DFT results

compound; space group; system; theory; 3D percolation barrier for silver vacancy hopping, computed with a machine-learning force field (MLFF) [eV]
LiAg2VO4; Pmn21; ion: Ag, by: vacancy, directions: 3; a learned potential (on structures that it relaxed and DFT didn't); 1.61